crystal & symmetry & system & functional & remark & result \\
\hline
AsOSbSr4 & I4mm & antisite arsenic on the antimony sublattice, in the growth environment that most promotes this defect & r2SCAN+rVV10 with HSE06 band edges & - & formation energy for EF in the middle of the band gap 0.05 eV \\
TiSnO4 & I41md & N on O's site, site 8b at 0 0.2 0.24 & HSE06 & - & (0/−1) charge transition level above the VBM 1.60 eV; (0/−1) charge transition level below the CBM 1.84 eV \\
Ba3GdInS6 & R-3c & (10-11)-oriented surface, top layer a half layer of In, then S, from the bulk band edges & HSE06 & - & E_vac − E_VBM 6.2 eV \\
Gd2Ge3Zn6 & P-62m & (11-21)-oriented surface, top layer a half layer of Zn, then Ge & r2SCAN & - & work function Φ 4.5 eV \\
AuBaSb & P63/mmc & (0001)-oriented surface, top layer a half layer of Ba, then AuSb & r2SCAN+rVV10 & - & outward shift δz of outer Ba atoms with respect to mid-slab -0.41 Å \\
rankinite (Ca3O7Si2) & - & (0 0 1)-oriented surface, top layer O, then Ca and SiO2, from the bulk band edges & r2SCAN & - & electron affinity χ 1.1 eV \\
Mn3O4Rb2 & C2/c & (0 1 0)-oriented surface, top layer 2 Rb (out of Rb2Mn2O2), then 2 O, Mn2O2 (out of Rb2Mn2O2) and Mn & r2SCAN+U & The ionisation energy lies outside the usual range, so it may be wrong & scalar surface stress ½ Tr f (positive if tensile) 0.5 N/m \\
Ba2BiMgSb & Cmc21 & chromium substituting for magnesium, in the growth environment that most promotes this defect & r2SCAN+rVV10 with HSE06 band edges & - & formation energy at the VBM for charge state +3 1.84 eV; formation energy at the VBM for charge state +2 1.17 eV; formation energy at the VBM for charge state +1 0.97 eV; formation energy at the VBM for charge state 0 1.14 eV; formation energy at the VBM for charge state -1 1.68 eV \\
C & - & chromium interstitial migration, diamond-cubic, net charge 0 & RPA+ on HSE06's orbitals & At the highest saddle the closed shell isn't the lowest electronic state; In earlier runs, with structures that HSE06 relaxed itself, its barrier was 2.75 eV, so r2SCAN's may not suit this or the later methods & ΔEm for three-dimensional migration 3.09 eV \\
orthorhombic La2O5Ti & - & niobium substituting for titanium & r2SCAN with HSE06 band edges & - & (+1/0) charge transition level above the VBM 4.26 eV; (+1/0) charge transition level below the CBM 0.87 eV; (0/−1) charge transition level above the VBM 4.50 eV; (0/−1) charge transition level below the CBM 0.62 eV \\
Ga4O15Sr6Y2 & C2 & europium substituting for yttrium & HSE06 & - & (+1/0) charge transition level above the VBM 0.09 eV; (+1/0) charge transition level below the CBM 5.14 eV; (0/−1) charge transition level above the VBM 4.47 eV; (0/−1) charge transition level below the CBM 0.76 eV \\
H7LiMg2Ru & P63/mmc & (10-11)-oriented surface, top layer H (out of MgH2), then MgH (out of MgH2), Li (out of LiMgH3) and 2 H, from the bulk band edges & r2SCAN & - & E_vac − E_VBM 5.4 eV \\